Computed values

Task: estimate the SevenNet-0 (machine-learned potential) result for Nb$_{2}$Rh$_{5}$Cu$_{2}$Al$_{5}$ (P4mm).
Answer: bulk modulus 170 GPa

Q: What does PBEsol give for Mg2Zn2TeSe3 (R3m)?
A: The bulk modulus is 50 GPa.

Task: estimate the MACE-MPA-0 (machine-learned potential) result for Hf4Ni4AlSn (P4/m).
Answer: bulk modulus 142 GPa

Task: estimate the PET-OMAD-S+D3(BJ) (machine-learned potential) result for NaLi$_{3}$InVO$_{6}$ (P1).
Answer: bulk modulus 62 GPa

Q: What does r2SCAN give for AuGa$_{2}$ (Fm-3m)?
A: The bulk modulus is 86 GPa.

Q: What does PET-OMat-S (machine-learned potential) give for Mn2RuPtP2 (Pmn21)?
A: The bulk modulus is 132 GPa.

Q: What does PBE+D3(BJ) give for NaBaSrO$_{6}$Cl (F-43m)?
A: The bulk modulus is 101 GPa.

Task: estimate the PBE result for HfZrCN (Pmn2$_{1}$).
Answer: bulk modulus 234 GPa